According to r²SCAN+rVV10 with HSE06 band edges, P63/mmc Mg(10-10) on P21/c TaON(100) (remark: this method failed a lab check: a barrier's change between two metals on one substrate) has a Φ_Bn of 0.404 eV and a Φ_Bp of 2.67 eV.

According to r²SCAN with hybrid band edges, the amorphous Sc0.8In0.2O1.5/4H-SiC interface (remark: a learned potential made the glass; this method failed a lab check: barrier for electrons) has a conduction-band offset (Sc0.8In0.2O1.5 minus 4H-SiC) of -0.301 eV.

In experiments on Ag on SnO2, the Schottky barrier for electrons is 0.65 eV (298 K, photoresponse). According to r²SCAN+rVV10 with HSE06 band edges, Ag (100) (Fm-3m) deposited on SnO2 (110) (P42/mnm) (remark: this method failed a lab check: a barrier's change between two metals on one substrate) has a Φ_Bn of -0.230 eV and a Φ_Bp of 3.08 eV.

At the r²SCAN+rVV10 with HSE06 band edges level, Cu (100) (Fm-3m) deposited on Ga2AsP (100) (P-4m2) [zincblende (110)], lattice match 2 (remark: this method failed a lab check: a barrier's change between two metals on one substrate) shows a Φ_Bn of 1.06 eV and a Φ_Bp of 0.697 eV.

At the r²SCAN+rVV10 with HSE06 band edges level, Ni (111)/ML α-In2Se3 (octahedral In down) (remark: the sheet didn't stay whole; this method failed a lab check: a barrier's change between two contacts, against spectra) shows a Φ_Bn of -0.292 eV and a Φ_Bp of 1.83 eV.

According to r²SCAN+rVV10 with HSE06 band edges, the Mg-terminated cubic perovskite-structured KMgF3 (001)/Ag (111) interface has a Φ_Bn of 4.78 eV.

According to r²SCAN with HSE06 band edges, HfC on CdS(000-1) (remark: this method failed a lab check: a barrier's change between two contacts on one III–V crystal; this method failed a lab check: a barrier's change between two nitrides or other such compounds on Si or Ge) has a Φ_Bn of 0.205 eV and a Φ_Bp of 1.96 eV.

At the r²SCAN+rVV10 with HSE06 band edges level, TiGa3 (001) (I4/mmm) deposited on ZnS (100) (F-43m) (remark: this method failed a lab check: a barrier's change between two metals on one substrate) shows a Φ_Bn of 1.34 eV and a Φ_Bp of 2.06 eV.

At the r²SCAN+rVV10 with HSE06 band edges level, Fd-3m MgCu2(110) on Ibam Ba2ZnBi2(010) (remark: this method failed a lab check: a barrier's change between two metals on one substrate) shows a Φ_Bn of 0.0970 eV and a Φ_Bp of -0.0651 eV.

According to r²SCAN with hybrid band edges, the amorphous Zr0.6Ba0.4O1.6/4H-SiC interface (remark: a learned potential made the glass; this method failed a lab check: barrier for electrons) has a conduction-band offset (Zr0.6Ba0.4O1.6 minus 4H-SiC) of 0.598 eV.

According to r²SCAN+rVV10 with HSE06 band edges, monolayer SnS2 on Cu(111) (remark: the sheet didn't stay whole; this method failed a lab check: a barrier's change between two contacts, against spectra) has a Φ_Bn of 0.212 eV and a Φ_Bp of 2.25 eV.

At the r²SCAN with HSE06 band edges level, the Yb/BeTe (001) contact (remark: this method failed a lab check: a barrier's change between two contacts on one III–V crystal; this method failed a lab check: a barrier's change between two nitrides or other such compounds on Si or Ge) shows a Φ_Bn of 0.669 eV and a Φ_Bp of 1.74 eV.

At the r²SCAN+rVV10 with HSE06 band edges level, Tl (10-10) (P63/mmc) deposited on WSe2 (0001) (P63/mmc) (remark: this method failed a lab check: a barrier's change between two metals on one substrate) shows a Φ_Bn of 0.329 eV and a Φ_Bp of 1.09 eV.

According to r²SCAN+rVV10 with HSE06 band edges, Ti5Si3 (0001) (P63/mcm) deposited on SrZn2As2 (0001) (P-3m1) (remark: this method failed a lab check: a barrier's change between two metals on one substrate) has a Φ_Bn of 0.220 eV and a Φ_Bp of 0.868 eV.

At the r²SCAN+rVV10 with HSE06 band edges level, CoGa (110) (Pm-3m) deposited on BeTe (110) (F-43m) (remark: this method failed a lab check: a barrier's change between two metals on one substrate) shows a Φ_Bn of 1.04 eV and a Φ_Bp of 1.35 eV.

At the r²SCAN+rVV10 with HSE06 band edges level, Nb3Pt (110) (Pm-3n) deposited on RbYS2 (10-14) (R-3m) (remark: this method failed a lab check: a barrier's change between two metals on one substrate) shows a Φ_Bn of 0.574 eV and a Φ_Bp of 2.65 eV.

According to r²SCAN with HSE06 band edges, the α-FeSi2/CdSe (10-10) contact (remark: this method failed a lab check: a barrier's change between two contacts on one III–V crystal; this method failed a lab check: a barrier's change between two nitrides or other such compounds on Si or Ge) has a Φ_Bn of 0.355 eV and a Φ_Bp of 1.06 eV.

At the r²SCAN+rVV10 with HSE06 band edges level, Fm-3m NbN(100) on P4mm BaTiO3(100) (remark: this method failed a lab check: a barrier's change between two metals on one substrate) shows a Φ_Bn of 0.0499 eV and a Φ_Bp of 3.23 eV.

According to r²SCAN+rVV10 with HSE06 band edges, Pnma TiSi(210) on Fm-3m BaTe(100) (remark: this method failed a lab check: a barrier's change between two metals on one substrate) has a Φ_Bn of 0.785 eV and a Φ_Bp of 1.26 eV.

At the r²SCAN+rVV10 with HSE06 band edges level, P21/m ZrTe3(001) on Fm-3m Ba2MgWO6(110) (remark: this method failed a lab check: a barrier's change between two metals on one substrate) shows a Φ_Bn of 2.07 eV and a Φ_Bp of 2.22 eV.

According to r²SCAN+rVV10 with HSE06 band edges, Pt (100) (Fm-3m) deposited on YScO3 (001) (Pnma), lattice match 4 (remark: this method failed a lab check: a barrier's change between two metals on one substrate) has a Φ_Bn of 3.77 eV and a Φ_Bp of 2.54 eV.

At the r²SCAN+rVV10 with HSE06 band edges level, Pm-3m VTc(100) on I-42d AgGaSe2(101) (remark: this method failed a lab check: a barrier's change between two metals on one substrate) shows a Φ_Bn of -0.0227 eV and a Φ_Bp of 1.41 eV.

According to r²SCAN+rVV10 with HSE06 band edges, monolayer ZrSe3 on Zn(0001) (remark: the sheet didn't stay whole; this method failed a lab check: a barrier's change between two contacts, against spectra) has a Φ_Bn of 0.584 eV and a Φ_Bp of 0.640 eV.

According to r²SCAN+rVV10 with HSE06 band edges, Cmcm ScSi(111) on Ia-3 Sc2O3(110) (remark: this method failed a lab check: a barrier's change between two metals on one substrate) has a Φ_Bn of 1.30 eV and a Φ_Bp of 4.39 eV.